DFT results

| formula | space group | case | functional | remark | result |
|---|---|---|---|---|---|
| Hf2FeIn | P4/mmm | - | MS-PBEl | - | D(E) averaged from about 0.4 eV below to about 0.4 eV above EF 0.715 states/eV per atom |
| (0 0 1)-oriented Ba2Ag2S2Se surface | C2/m | 17.8 Å thick film | HSE | - | E_vac − E_CBM 2.76 eV |
| FeRhNi6 | P-6m2 | - | mBEEF | - | D(E) averaged from about 0.4 eV below to about 0.4 eV above EF 0.851 states/eV per atom; spin polarization near EF -59.30 %; highest spin magnetic moment among all atomic sites 3.219 μB |
| Zr10In3Bi3 | P-62m | neutral zirconium vacancy (V_Zr) (8-fold site), vs. pure elements, 32 atoms/cell | HSE | doubtful: it includes the strain energy of another functional's geometry | E_form 1.89 eV |
| Sr3AlGaAs4 | C2 | - | HSE | - | avg. distance from Ga to its 4 NNs 2.513 angstrom; avg. distance from Al to its 4 NNs 2.491 angstrom |
| RuFeIrSi | F-43m | - | r2SCAN+rVV10 | - | magnetization M 1.14 Bohr magnetons per atom |
| AgSnSb | F-43m | - | r²SCAN | - | volume per atom 26.3 Å³ per atom |
| K2ZrF6 (dipotassium hexafluorozirconate) | C2/c | oxygen substitutional on fluorine (O_F) (5-fold site), 1 of 24 replaced | r²SCAN | - | net spin magnetization integrated over the cell 1 μB; highest spin magnetic moment among all atomic sites 0.846 μB |
| ordered Mg0.25Zn0.75O | Cc | neutral zinc vacancy (V_Zn) (site 2 of 3), vs. pure elements, 32 atoms/cell | HSE | doubtful: it includes the strain energy of another functional's geometry | E_form 6.98 eV |
| (1 0 0)-oriented ScRhCu2 surface | I4/mmm | 5.5 Å thick film | LDA | - | D(E) averaged from about 0.2 eV below to about 0.2 eV above EF 0.700 states/eV per atom |
| ilmenite NiTiO3 | R-3 | Si substituting for Ni, 1 in 8 | BEEF-vdW | not the ground state | net spin magnetization integrated over the cell 12 μB; highest spin magnetic moment among all atomic sites 1.421 μB |
| (10-10)-oriented BaMgAu surface | P-62m | 7.0 Å thick film | HSE | doubtful: it includes the strain energy of another functional's geometry | γ_surf 0.57 J/m² |